Computed values

LAK on r2SCAN geometries gives an H atom (neighbours Ga at 1.72 Å (which has 4 O), Zn at 1.74 Å (3 O); nearest O at 2.48 and 2.61 Å) at an O vacancy holding one H (charge 0; as H on metal; the missing O was bonded to 2 Ga and 1 Zn; nearest metals Ga at 1.7 Å, Zn at 2.0 Å, Ga at 2.3 Å, Zn at 3.0 Å and Zn at 3.4 Å) in underdense amorphous InGaZnO₄ of density 5.24 g/cm³ (remark: not checked against measurements; a learned potential made the glass; it may ionize in a larger cell; this form is never the stable one in HSE06) an isotropic ¹H hyperfine coupling of 9.6 MHz, a principal ¹H hyperfine value (smallest in size) of 8.5 MHz, a principal ¹H hyperfine value (middle in size) of 8.8 MHz and a principal ¹H hyperfine value (largest in size) of 11.6 MHz.